## double perovskite Ca₂LuTaO₆
r²SCANh results
theoretical E_gap: 5.41 eV